First-principles data

C2Cl4N3P (Cmcm) / TPSSh / calculated electronic band gap: 4.5 eV
KBaAs (F-43m), lattice fixed to that of KBaSb / SOGGA / calculated electronic band gap: 0.6 eV
Li$_2$CaY$_3$S$_6$ (C2/m) / PBEsol / calculated electronic band gap: 0.0 eV
Rb$_2$AuCuTe$_2$ (C2/m) / optB86b-vdW / calculated electronic band gap: 1.5 eV